First-principles data

According to SevenNet-0 (machine-learned potential), LuAlO3 (I4/mcm) (remark: without LO-TO splitting) has an ω_max(Γ) of 796 1/cm.